Q: What does PBEsol give for monoclinic Na2In3Br4Cl in C2/m, monoclinic?
A: The speed of sound (longitudinal, polycrystalline) is 2.591 km/s, the transverse sound velocity vt of the polycrystalline aggregate is 1.322 km/s and the Debye temperature from elastic constants is 141.9 K.

Task: estimate the PET-OMAD-S (machine-learned potential) result for cubic NbIrSi in F-43m, cubic.
Answer: speed of sound (longitudinal, polycrystalline) 5.055 km/s, transverse sound velocity vt of the polycrystalline aggregate 2.448 km/s and Debye temperature from elastic constants 318.0 K

Q: What does SevenNet-0 (machine-learned potential) give for cubic Ni3Ag in Pm-3m, cubic?
A: The speed of sound (longitudinal, polycrystalline) is 4.825 km/s, the transverse sound velocity vt of the polycrystalline aggregate is 2.177 km/s and the Debye temperature from elastic constants is 314.3 K.

Q: What does PBEsol give for LuScHf2Ge8 in Cm?
A: The speed of sound (longitudinal, polycrystalline) is 4.728 km/s, the transverse sound velocity vt of the polycrystalline aggregate is 2.856 km/s and the Debye temperature from elastic constants is 359.4 K.

Q: What does SevenNet-l3i5 (machine-learned potential) give for MgYPdRh in F-43m?
A: The speed of sound (longitudinal, polycrystalline) is 4.274 km/s, the transverse sound velocity vt of the polycrystalline aggregate is 1.740 km/s and the Debye temperature from elastic constants is 221.2 K.

Q: What does PET-MAD-S 1.6 (machine-learned potential) give for cubic Tl2NaIrF6 in Fm-3m, cubic?
A: The speed of sound (longitudinal, polycrystalline) is 3.257 km/s, the transverse sound velocity vt of the polycrystalline aggregate is 1.779 km/s and the Debye temperature from elastic constants is 236.9 K.

Task: estimate the SevenNet-0 (machine-learned potential) result for orthorhombic Al2Ga2PAsSb2 in Amm2, orthorhombic.
Answer: speed of sound (longitudinal, polycrystalline) 4.317 km/s, transverse sound velocity vt of the polycrystalline aggregate 2.156 km/s and Debye temperature from elastic constants 243.8 K

Task: estimate the PBEsol result for monoclinic ordered TiSi0.25Ge0.75 in Cm, monoclinic.
Answer: speed of sound (longitudinal, polycrystalline) 6.487 km/s, transverse sound velocity vt of the polycrystalline aggregate 3.679 km/s and Debye temperature from elastic constants 490.2 K

Task: estimate the PBEsol result for tetragonal MgLaY in I4mm, tetragonal.
Answer: speed of sound (longitudinal, polycrystalline) 3.842 km/s, transverse sound velocity vt of the polycrystalline aggregate 2.276 km/s and Debye temperature from elastic constants 242.8 K

Task: estimate the PBEsol result for c-TiS2.
Answer: speed of sound (longitudinal, polycrystalline) 5.314 km/s, transverse sound velocity vt of the polycrystalline aggregate 3.066 km/s and Debye temperature from elastic constants 383.2 K
When TiS2 (P-3m1) is measured, the Debye temperature is 234 K (calorimetric, from T^3 term, counting one atom per mole, low-temperature heat capacity).

Q: What does PET-OMat-S (machine-learned potential) give for cubic NiAgAl2 in Fm-3m, cubic?
A: The speed of sound (longitudinal, polycrystalline) is 5.189 km/s, the transverse sound velocity vt of the polycrystalline aggregate is 2.329 km/s and the Debye temperature from elastic constants is 323.7 K.

Q: What does PBEsol give for orthorhombic Ti3VRh2Pt2 in Fmmm, orthorhombic (remark: not the ground state; doubtful)?
A: The speed of sound (longitudinal, polycrystalline) is 5.482 km/s, the transverse sound velocity vt of the polycrystalline aggregate is 2.782 km/s and the Debye temperature from elastic constants is 381.7 K.

Q: What does PBEsol give for tetragonal RbFeSe2 in I-4m2, tetragonal (remark: not the ground state)?
A: The speed of sound (longitudinal, polycrystalline) is 3.371 km/s, the transverse sound velocity vt of the polycrystalline aggregate is 1.991 km/s and the Debye temperature from elastic constants is 225.7 K.

Task: estimate the PET-MAD-S 1.6 (machine-learned potential) result for cubic Ir7Sn in Fm-3m, cubic.
Answer: speed of sound (longitudinal, polycrystalline) 4.882 km/s, transverse sound velocity vt of the polycrystalline aggregate 2.771 km/s and Debye temperature from elastic constants 374.1 K

Q: What does PET-OMAD-S (machine-learned potential) give for cubic SrHg in Pm-3m, cubic?
A: The speed of sound (longitudinal, polycrystalline) is 2.647 km/s, the transverse sound velocity vt of the polycrystalline aggregate is 1.518 km/s and the Debye temperature from elastic constants is 161.6 K.

Task: estimate the PET-MAD-S 1.6+D3(BJ) (machine-learned potential) result for cubic HfPtSi in F-43m, cubic.
Answer: speed of sound (longitudinal, polycrystalline) 4.720 km/s, transverse sound velocity vt of the polycrystalline aggregate 2.390 km/s and Debye temperature from elastic constants 302.3 K

Q: What does MACE-MPA-0 (machine-learned potential) give for cubic K2HfRuO6 in Fm-3m, cubic?
A: The speed of sound (longitudinal, polycrystalline) is 6.743 km/s, the transverse sound velocity vt of the polycrystalline aggregate is 3.798 km/s and the Debye temperature from elastic constants is 533.5 K.

Q: What does PET-MAD-S 1.6 (machine-learned potential) give for cubic Zr3ZnC in Pm-3m, cubic?
A: The speed of sound (longitudinal, polycrystalline) is 6.406 km/s, the transverse sound velocity vt of the polycrystalline aggregate is 3.759 km/s and the Debye temperature from elastic constants is 470.8 K.

Task: estimate the PBEsol result for hexagonal Re7Os in P-6m2, hexagonal.
Answer: speed of sound (longitudinal, polycrystalline) 5.637 km/s, transverse sound velocity vt of the polycrystalline aggregate 3.092 km/s and Debye temperature from elastic constants 421.2 K

Task: estimate the EAM (force field) result for cubic Pt7Au in Fm-3m, cubic.
Answer: speed of sound (longitudinal, polycrystalline) 3.985 km/s, transverse sound velocity vt of the polycrystalline aggregate 1.572 km/s and Debye temperature from elastic constants 213.7 K

Q: What does HSE06 give for rhombohedral ordered VSi0.25Ge0.75 in R3, rhombohedral?
A: The speed of sound (longitudinal, polycrystalline) is 6.138 km/s, the transverse sound velocity vt of the polycrystalline aggregate is 2.844 km/s and the Debye temperature from elastic constants is 398.6 K.

Task: estimate the PBEsol result for NiGe2 in Pnnm.
Answer: speed of sound (longitudinal, polycrystalline) 5.247 km/s, transverse sound velocity vt of the polycrystalline aggregate 2.877 km/s and Debye temperature from elastic constants 386.4 K

Q: What does PBEsol give for orthorhombic V6Mo3MnCr2 in Cmmm, orthorhombic?
A: The speed of sound (longitudinal, polycrystalline) is 6.635 km/s, the transverse sound velocity vt of the polycrystalline aggregate is 3.226 km/s and the Debye temperature from elastic constants is 460.0 K.

Task: estimate the PBEsol result for triclinic MgCdSi2Sb3As in P1, triclinic.
Answer: speed of sound (longitudinal, polycrystalline) 4.198 km/s, transverse sound velocity vt of the polycrystalline aggregate 2.214 km/s and Debye temperature from elastic constants 242.5 K

Task: estimate the PBEsol result for orthorhombic NaCd2InSe2S2 in Fmm2, orthorhombic.
Answer: speed of sound (longitudinal, polycrystalline) 3.636 km/s, transverse sound velocity vt of the polycrystalline aggregate 1.635 km/s and Debye temperature from elastic constants 182.7 K

Task: estimate the PBEsol result for clausthalite (PbSe).
Answer: speed of sound (longitudinal, polycrystalline) 3.337 km/s, transverse sound velocity vt of the polycrystalline aggregate 1.878 km/s and Debye temperature from elastic constants 203.7 K
Experimentally, PbSe (Fm-3m) has a longitudinal speed of sound of 3200 m/s (300 K, ultrasonic pulse-echo), a transverse speed of sound of 1760 m/s, or 1.76 km/s (NaCl type) and a Debye temperature of 138 K (cubic, single crystal).

Q: What does PBEsol give for monoclinic KRbLi2ZrTe4 in P2, monoclinic?
A: The speed of sound (longitudinal, polycrystalline) is 2.441 km/s, the transverse sound velocity vt of the polycrystalline aggregate is 1.353 km/s and the Debye temperature from elastic constants is 138.7 K.

Q: What does PET-OMat-S (machine-learned potential) give for monoclinic Al4GaNPAs3 in Cm, monoclinic?
A: The speed of sound (longitudinal, polycrystalline) is 6.092 km/s, the transverse sound velocity vt of the polycrystalline aggregate is 3.497 km/s and the Debye temperature from elastic constants is 426.0 K.

Q: What does PBEsol give for monoclinic BaSr2La3N3O3 in Cm, monoclinic (remark: doubtful: it relaxed to a cell whose proportions differ from the given one's by over 8%)?
A: The speed of sound (longitudinal, polycrystalline) is 4.812 km/s, the transverse sound velocity vt of the polycrystalline aggregate is 2.309 km/s and the Debye temperature from elastic constants is 293.6 K.

Q: What does PBEsol give for cubic SrCaAgBi in F-43m, cubic?
A: The speed of sound (longitudinal, polycrystalline) is 3.256 km/s, the transverse sound velocity vt of the polycrystalline aggregate is 1.852 km/s and the Debye temperature from elastic constants is 199.6 K.

Task: estimate the PBEsol result for monoclinic CdMgZn3STe4 in Cm, monoclinic.
Answer: speed of sound (longitudinal, polycrystalline) 3.793 km/s, transverse sound velocity vt of the polycrystalline aggregate 1.941 km/s and Debye temperature from elastic constants 212.9 K

Task: estimate the PBEsol result for monoclinic HfZrTi2Ge2Si6 in C2, monoclinic.
Answer: speed of sound (longitudinal, polycrystalline) 6.784 km/s, transverse sound velocity vt of the polycrystalline aggregate 4.158 km/s and Debye temperature from elastic constants 550.1 K